DFT results

According to LAK on r2SCAN geometries, an O atom (bonded to 1 Ga and 2 Zn; to 1 Ga and 3 Zn without the defect; 2.93 Å from the defect) at an O vacancy (charge +2; the missing O was bonded to 1 In and 2 Zn; nearest metals Zn at 2.6 Å, Zn at 2.7 Å, In at 3.1 Å, Zn at 3.5 Å and Ga at 3.6 Å) in amorphous InGaZnO4 (cooled at 270 K/ps) (remark: such values missed their lab check; a learned potential made the glass; includes a lasting rearrangement of the glass) has a quadrupole coupling C_Q of ¹⁷O of 4.47 MHz.